First-principles data

| crystal | symmetry | case | theory | remark | result |
|---|---|---|---|---|---|
| monoclinic HfO2(010) between Pt(111) electrodes | - | Hf atom (bonded to 7 O at 2.03 to 2.57 Å; bonded to the added O; 2.9 Å into the monoclinic HfO2(010) from the electrode's outer plane) at interstitial O (1.9 Å into the monoclinic HfO2(010) from the electrode's outer plane) in a stack | r2SCAN ΔSCF | atoms' shifts narrowly missed their lab check; one small model of the interface; the shift's zero is unsure by a few tenths of an eV; the frozen core made Hf's shifts 21% too large in test molecules | Hf 4f core-level shift relative to the mean binding energy 3 to 5.5 Å from the metal in defect-free monoclinic HfO2(010) -0.50 eV |
| (2+/+) half-cell of aqueous [Ce(SO4)(H2O)7] | - | ligand, in any protonation state: sulfate | LC-ωPBE-D3(BJ)/SMD//B3LYP-D4 with no outer waters and a literature proton hydration energy | the same calculation in ωB97M-V/SMD missed its lab check; the method's mean absolute error on like measurements is 0.44 V | standard potential E° vs. SHE 2.65 V |
| amorphous In-Ga-Zn oxide (In:Ga:Zn = 4:1:1) | - | O atom (neighbours Ga at 1.86 Å (which has 5 O), Ga at 1.89 Å (5 O), In at 2.23 Å (6 O), In at 2.29 Å (6 O)), defect-free, quenched sample 1, 1 eV broadening, energy scale calibrated to ZnO's measured peak | LAK with a full core hole on r2SCAN geometries | such values missed their lab check; a learned potential made the glass | O K-edge absorption onset at a cross section of 0.25 Mb 533.01 eV; O K-edge XAS centroid (528–548 eV) 538.82 eV; O K-edge NEXAFS peak position (1st of 2) 535.0 eV; photon energy of O K-edge absorption peak 2 of 2 538.9 eV |
| bixbyite In2O3 | Ia-3 | Si on In's site next to Zn on In's site, charge +1, spin 1/2, on the In site with 6 O at a mean 2.19 Å and the In site with 6 O at a mean 2.19 Å, about C1 symmetry, nucleus: Si with 4 O at 1.65 to 1.68 Å, part of the defect, 2.63 Å from the atom with the most spin | DD-PBE0 on HSE06 geometries | a lower, rearranged state exists; the isotropic part lacks core polarization | isotropic hyperfine constant a(²⁹Si) 16.3 MHz; b(²⁹Si) (A∥ = a + 2b) -0.54 MHz |
| hydroxylated α-Al2O3(0001) slab bearing 15.3 bridging OH per square nanometer of surface | - | band of the Al-O stretch of OH bonded to two Al (the higher in wavenumber of 2 such; 3 modes per cell) at the reacting site after the step O-H* + Hf(MeCp)2Me(OMe) → O-Hf(MeCp)2(OMe)* + CH4, 1.4 nm² cell | rev-vdW-DF2 | such values missed their lab check in r2SCAN+rVV10; the product may have lower forms | ω_harm (intensity-weighted mean) 703 cm-1 |
| SiH2I2* dissociation into SiH2I* and I* on Si-terminated NbSi2(10-12) with 9.1 preadsorbed Cl atoms per nm² | - | 1.53 nm² cell | optB88-vdW//rev-vdW-DF2 | the same calculation in rev-vdW-DF2 missed its lab check on clean surfaces' barriers; the layer has a lower arrangement that the search missed; the surface itself rearranges; counts from the reactant's rearranged layer; the top may be too high, as its layer is in a higher form than the reactant's; the search may have missed a lower arrangement of the layer; may include a further rebuilding of the surface; it binds differently on the clean surface | coverage-induced shift of the transition-state energy from its clean-surface value, both relative to the gas phase 3.76 eV |
| hexafluorobutadiene adsorbed on hydroxylated wurtzite ZnO(0001), with 5.6 bridging OH per nm² | - | coverage 0.92 per nm², intact | r2SCAN+rVV10 | the slab has an unscreened polarization field; a bond of the surface opens | shortest adsorbate–surface C–Zn distance 2.03 Å; shortest adsorbate–surface C–O distance 1.31 Å; O-H(surf)···F hydrogen bond length (shortest, H···F) 2.07 Å; largest change in C–C bond distance upon adsorption 0.194 Å; largest change in C–F bond distance upon adsorption 0.098 Å |
| α-cristobalite SiO2(101) with 4.9 single silanols per nm² | - | O atom (in C4H10GaO3; bonded to O and C) of the adsorbed product of the step O-GaEt2* + O3 → O-GaEt(OOOEt)* (earlier: GaEt3 binds at O-H and loses Et as C2H6), coverage 0.61 per nm² | r2SCAN on r2SCAN+rVV10 geometries | the product may have lower forms | Bader atomic charge q(O) in the electronic ground state -0.56 e; final-state Bader charge of O, including the core-hole charge -0.31 e; screening electrons gained by the adsorbate with the core hole (Bader count, which overstates charge transfer) 0.10 |
| vacant O site near the interface of orthorhombic-phase HfO2(100) on amorphous SiO2 | - | 1.9 Å into the amorphous SiO2 from interface 1, at a site bonded to 2 Si, Fermi level at the VBM of orthorhombic HfO2, against O2 molecules | r2SCAN | one site in one model; the defect moves or rebonds away from this site; not converged with the cell's size; not checked against measurements | ΔHf (q = +2) 2.09 eV |
| NbN | P-6m2, no. 187 | interstitial osmium atom | optB86b-vdW on r2SCAN geometries | not checked against measurements | dissolution energy of Os, referenced to bulk Os 11.75 eV |
| wurtzite GaN | P63mc | O on N's site next to a vacancy of N, net spin 0 μB at charge +2 and 1 μB at charge +1, in a metastable form at charge +2 | HSE06 | the pair isn't bound at some charges | mass-weighted atomic displacement between the relaxed +2 and +1 charge states 2.78 amu^½ Å; max. atomic displacement, +2/+1 0.18 Å |
| amorphous InGaO_x (In/Ga = 1/5) | - | O atom (bonded to 3 Ga; 2.77 Å from the defect) at interstitial H (charge -1; as H on metal; nearest metals Ga at 1.6 Å, In at 2.3 Å, Ga at 3.0 Å, In at 3.1 Å and Ga at 3.2 Å) | r2SCAN | not checked against measurements; a learned potential made the glass; usually not the lowest form at this charge; without the cell's charged background, about 0.2 eV higher per unit of positive charge; with the core hole its sign may differ | initial-state O 1s core-level shift (CLS) from the mean O binding energy in the defect-free film -0.08 eV; ΔEB(O 1s, initial state) with respect to the same site in the defect-free cell -0.16 eV |
| Pt(MeCp)Me3 adsorbed on bare Ti(0001) | - | coverage 0.84 per nm², intact | rev-vdW-DF2 | the same calculation in r2SCAN+rVV10 missed its lab check; the program warned about an electronic state; partly dissociated, with a bond stretched by over 18%; at best metastable, as a reacted form is lower in r2SCAN+rVV10 | electronic adsorption energy ΔE_ads, exothermic negative -3.71 eV |
| the reaction SiH3Br* → SiH3* + Br* on Si-terminated ZrSi2(021) (axes c < a < b) | - | - | RPBE//rev-vdW-DF2 | not checked against measurements | ΔrE for separately adsorbed species -1.37 eV |
| Ga vacancy near the interface of SiO2 on the polar faces of Al0.25Ga0.75N | - | 5.8 Å into the Al0.25Ga0.75N from interface 1, the metal face, (0001), of Al0.25Ga0.75N against SiO2, at a site bonded to 4 N, Fermi level at the VBM of Al0.25Ga0.75N, against α-Ga | r2SCAN | one site in one model; not checked against measurements | ΔHf (q = 0) 7.38 eV; ΔHf (q = -1) 8.44 eV |
| gas-phase ion-pair formation e⁻ + HfF2(NMe2)2 → HfF2(NMe2)⁻ + NMe2⁺ (rearranged) + e⁻ | - | - | B2GP-PLYP-D3(BJ)//ωB97X-D3(BJ) | not checked against measurements | thermodynamic threshold (T = 0 K) 9.09 eV |